DFT results

At the r2SCAN meta-GGA level, perovskite potassium bismuthate shows a max. Γ phonon freq. (computed cell) of 676.2 cm⁻¹.
At the DFT (PBE) level, V3NbO10 in Amm2 shows an atomic volume of 15.2 Å3/atom.
At the DFT (PBE) level, Te substituting for I (3-fold site) in YPd3N2I2 in Cc (1 in 8) shows a unit cell dimension a of 10.96 angstrom, a unit-cell parameter b of 11.60 angstrom, a unit cell dimension c of 5.957 angstrom, a mean dopant–neighbour distance over the 2 closest atoms of 2.652 angstrom and a ΔV/V (per-atom volumes) of -0.341 %.
According to PBEsol+D3(BJ), a neutral H interstitial in CaO in I4/mmm (under +3% of biaxial strain in the (001) plane, 32-atom cell, O-rich) (remark: doubtful: it includes the strain energy of another functional's geometry) has a defect formation enthalpy ΔH<sub>f</sub> of 2.29 eV.
At the r2SCAN meta-GGA level, a neutral interstitial oxygen atom (O<sub>i</sub>) in ordered Ta<sub>0.5</sub>Nb<sub>0.5</sub>Co<sub>3</sub> in P-6m2 (24-atom supercell) shows a DOS within ~0.4 eV of E<sub>F</sub> of 0.868 states/eV per atom.
At the DFT (PBEsol) level, a magnesium atom occupying an aluminum lattice site (MgAl) in GaAlInP<sub>3</sub> in P3m1 (1 of 4 replaced) shows a unit cell dimension a of 3.960 angstrom, a unit cell dimension c of 9.787 angstrom, a mean dopant–neighbour distance over the 4 closest atoms of 2.488 angstrom and a ΔV/V (per-atom volumes) of 1.043 %.
At the DFT (PBEsol) level, Co<sub>2</sub>HfSi<sub>2</sub>(100) surface in I4/mmm (film thickness 5.5 Å) shows a DOS within ~0.2 eV of E<sub>F</sub> of 1.062 states/eV per atom.
At the DFT-LDA level, Nb1 Te4 W1 in P-6m2 shows a DOS within ~0.4 eV of E<sub>F</sub> of 0.467 states/eV per atom.
At the DFT (PBE) level, VNiSi in F-43m (remark: without LO-TO splitting) shows a highest optical phonon frequency at Γ of 322 cm⁻¹.
At the BLYP level, an antimony atom occupying a cadmium lattice site (SbCd) in ordered Cd<sub>0.5</sub>Zn<sub>0.5</sub>S in Cmc2<sub>1</sub> (-2% biaxial strain in the (10-10) plane (indexed on the ordered cell), 25% Sb doping) shows a calculated largest gap near E<sub>F</sub> of 0.438 eV and a calculated HOMO-LUMO gap of 0.000 eV.
At the DFT (PBE) level, CsKSnCl6 in F-43m shows a Poisson's ratio (Hill) of 0.320, an isotropic aggregate V<sub>P</sub> of 2.316 km/s, a polycrystalline shear wave velocity of 1.193 km/s and a θ<sub>D</sub>^el of 125.4 K.
According to r2SCAN meta-GGA, TaMo<sub>2</sub>SnSe<sub>4</sub>S<sub>4</sub> in P3m1 has a calculated E<sub>gap</sub> of 0.00 eV.
According to revPBE, ordered Na<sub>0.5</sub>K<sub>0.5</sub>Cl(11-20) surface in R-3m (film thickness 10.6 Å) has a valence band maximum below the vacuum level of 5.76 eV.
According to DFT (PBE), Ru<sub>3</sub>Ir(100) surface in Imm2 (film thickness 6.7 Å) has a DOS within ~0.2 eV of E<sub>F</sub> of 1.292 states/eV per atom.
At the r2SCAN meta-GGA level, an indium atom occupying a tin lattice site (InSn) (site 1 of 3) in ordered Sn<sub>0.375</sub>Si<sub>0.625</sub> in R3m (1 of 12 replaced) shows a DOS within ~0.4 eV of E<sub>F</sub> of 0.101 states/eV per atom.
According to LAK, neutral interstitial niobium (Nb<sub>i</sub>) in LiAgTaNbO<sub>6</sub> in C2 (30-atom cell, chemical potentials of the pure elements) (remark: doubtful: it includes the strain energy of another functional's geometry) has a defect formation enthalpy ΔH<sub>f</sub> of 2.00 eV.